First-principles data

Crystal & Space group & Theory & Density [g/cm³] & Energy above competing phases [meV/atom] & Cohesive energy [eV/atom] & States at Fermi level [per eV per atom] \\
\hline
Zr$_{5}$GaSn$_{3}$ & P6$_{3}$/mcm, hexagonal & r2SCAN & 7.58 & -62 & 5.27 & 0.63 \\
Ca$_{2}$Pd$_{2}$Sn & C2/c, monoclinic & r2SCAN & 5.99 & -8 & 3.94 & 0.63 \\